[PBE+D4] ordered Mg0.5Hg0.5S in P-4m2, tetragonal: ΔHf = -0.86 eV/atom
[PET-OMat-S (machine-learned potential)] BaFe2Se3 in Cmcm: ΔHf = -0.82 eV/atom
[DFT (PBE)] CuAu-ordered Ga0.5In0.5Sb, 1.5 GPa: calculated energy band gap = 0.00 eV; vs measured: Ga0.5In0.5Sb (alloy, F-43m) at ambient pressure: band gap 0.43 eV
[DFT (PBEsol)] Pb2HfZrO6 in P4mm, -0.8% biaxial strain in the (110) plane: atomic volume = 14.1 Å³/atom
[DFT-LDA] SnSi11 in R3, rhombohedral, +3% biaxial strain parallel to (0001): lattice parameter a = 6.888 Å, unit-cell parameter c = 18.98 Å, crystallographic density Dx = 2.733 g cm⁻³, mean distance to the closest neighbouring atom = 2.383 Å, distance from tin to the closest atom in its first coordination shell = 2.542 Å, longest Sn bond length in the first coordination shell = 2.578 Å
[HSE06@PBE] Ge5Si7 in Cm, monoclinic, (001) in-plane biaxial strain of +1%, no out-of-plane cell relaxation: calculated energy band gap = 0.98 eV
[LDA+U] Ba2TiPbO6 in Amm2, -1.5% biaxial strain in the (001) plane (remark: doubtful): hole effective mass (harmonic mean over directions) = 0.574 m_e
[rev-vdW-DF2] Cr4OS3Cl4 in Pmm2, orthorhombic, with the lattice vectors of Cr4OS3Br4: total magnetic moment per atom = 1.00 μB per atom
[PBE0@PBE] CaPbHf2O6 in Pmm2, orthorhombic: calculated Eg (direct) = 5.396 eV
[EAM (force field)] Co2PtNi in Pmmm (remark: without LO-TO splitting): highest-frequency Γ mode without LO–TO splitting = 289 cm^-1
[DFT (PBE)] YNbSi2 in Pmc21, orthorhombic: density of states within about 0.2 eV of the Fermi energy = 0.287 states/eV per atom
[DFT (PBEsol)] Au2CuSn3 in P-3m1, trigonal, uniaxially strained by +2% along [1-100], zero transverse strain: mean distance to the closest neighbouring atom = 2.713 Å, distance from tin to the closest atom in its first coordination shell = 2.762 Å, longest Sn bond length in the first coordination shell = 2.873 Å
[PBE+D3(BJ)] InSbSe2Te in R3m, rhombohedral, with the lattice vectors of BiSbSe2Te: calculated Eg (direct) = 0.974 eV
[PBE+D3(BJ)] LiBiO2 in R-3m: ΔHf = -1.35 eV/atom
[GLLB-SC] ordered MoSSe0.25Te0.75 in Cm, monoclinic, +0.8% biaxial strain parallel to (100): calculated energy band gap = 0.26 eV
[PBE+D3] Ga3LuO6 in Cm: ΔHf = -2.27 eV/atom
[PW91] lead hafnium oxide (PbHfO3) in Pm-3m, cubic, with the lattice vectors of PbTiO3: GH = 123.7 GPa, E_Hill = 326.5 GPa, single-crystal elastic constant C11 = 592.0 GPa, single-crystal elastic constant C12 = 158.3 GPa, single-crystal elastic constant C44 = 83.33 GPa
[rev-vdW-DF2] SnPb4SSe4 in I4mm, tetragonal, +0.5% uniaxial strain parallel to [100]: unit-cell parameter c = 30.50 Å, crystallographic density Dx = 7.563 g cm⁻³, mean distance to the closest neighbouring atom = 3.018 Å, distance from lead to the closest atom in its first coordination shell = 2.966 Å, longest Pb bond length in the first coordination shell = 3.157 Å, mean transverse strain ε_trans = -0.179 %
[DFT (PBEsol)] CuZrTeO6 in P42nm: total magnetic moment per atom = 0.11 μB per atom
[r2SCAN meta-GGA] Sc2LaAlO6 in R3, rhombohedral: ΔHf = -3.68 eV/atom
[r2SCAN meta-GGA] YbSnWO6 in P4mm, tetragonal: density of states within about 0.2 eV of the Fermi energy = 0.662 states/eV per atom
[EAM (force field)] PdPt2Ni2 in Imm2 (remark: without LO-TO splitting): highest-frequency Γ mode without LO–TO splitting = 240 cm^-1
[DFT (PBEsol)] Co3NiCu3Zn in P-6m2, hexagonal, 2 GPa: density of states within about 0.2 eV of the Fermi energy = 0.805 states/eV per atom, degree of spin polarisation around EF = -52.51 %, largest on-site spin moment = 1.518 μ_B
[MACE-MPA-0 (machine-learned potential)] Ti3Nb3C4 in P-3m1 (remark: without LO-TO splitting): highest-frequency Γ mode without LO–TO splitting = 631 cm^-1